Sr₃Au₂ [R-3] was studied in r2SCAN+rVV10, where its net magnetization equals 0.00 Bohr magnetons per atom.
Within DFT (PBEsol), Zr₃Si [P4₂/n] is found to have a net magnetization of 0.00 Bohr magnetons per atom.
Within DFT (r2SCAN), Co₇Ge₈NbTe₈ [P1] is found to have a net magnetization of 0.00 Bohr magnetons per atom.
Within r2SCAN+rVV10, Na₂TiTeO₆ [R3] is found to have a net magnetization of 0.00 Bohr magnetons per atom.
spinel Cu₂GeO₄ was studied in r2SCAN+rVV10, where its net magnetization equals 0.00 Bohr magnetons per atom.
Y₄In₃Al(AsO₄)₈ [I-42m] was studied in B3LYP, where its net magnetization equals 0.00 Bohr magnetons per atom.
Within DFT (r2SCAN), ErFeRu [Imma] (remark: 4f moments left out) is found to have a net magnetization of 0.91 Bohr magnetons per atom.
fcc Ba was studied in rev-vdW-DF2, where its net magnetization equals 0.00 Bohr magnetons per atom.
Sr₂In₂O₅ [Pnma] was studied in DFT (r2SCAN), where its net magnetization equals 0.00 Bohr magnetons per atom.
Within DFT (r2SCAN), TbTaO4 [I41/a] (remark: 4f moments left out) is found to have a net magnetization of 0.00 Bohr magnetons per atom.
α-NaVO₃ was studied in hybrid DFT (HSE06), where its net magnetization equals 0.00 Bohr magnetons per atom.
Hg₈Cd₇MoTe₈Se₈ [P1] was studied in r2SCAN+rVV10, where its net magnetization equals 0.00 Bohr magnetons per atom.
Within r2SCANh, Sr₂₄InSb₈O₃(BO₃)₇ [P-6m2] is found to have a net magnetization of 0.00 Bohr magnetons per atom.
Within r2SCAN+rVV10, SrCu3As2 [C2/m] is found to have a net magnetization of 0.00 Bohr magnetons per atom.
Within r2SCANh, Zn16Ti7SnO32 [C2/m] is found to have a net magnetization of 0.00 Bohr magnetons per atom.
Ti2AsTe2 [R-3m] was studied in DFT (PBEsol), where its net magnetization equals 0.00 Bohr magnetons per atom.
Within r2SCANh, Ca7MgNb16O32 [Cm] is found to have a net magnetization of 0.00 Bohr magnetons per atom.
Nb₃Te₄ [P6₃/m] was studied in DFT (PBEsol), where its net magnetization equals 0.00 Bohr magnetons per atom.
Within DFT (r2SCAN), NaCaAlF6 [P321] is found to have a net magnetization of 0.00 Bohr magnetons per atom.
Within r2SCAN+rVV10, NiGe₈As₇Te₂₀ [Cm] is found to have a net magnetization of 0.00 Bohr magnetons per atom.
HgNi₂Se₃ [P-3m1] was studied in DFT (r2SCAN), where its net magnetization equals 0.00 Bohr magnetons per atom.
Within DFT (r2SCAN), TaNb₆Ga [Pm-3] is found to have a net magnetization of 0.00 Bohr magnetons per atom.
Within DFT (r2SCAN), HfZr₄N [P6₃/mmc] is found to have a net magnetization of 0.00 Bohr magnetons per atom.
Within revTPSS, Zr₃NbC₄ [R-3m] is found to have a net magnetization of 0.00 Bohr magnetons per atom.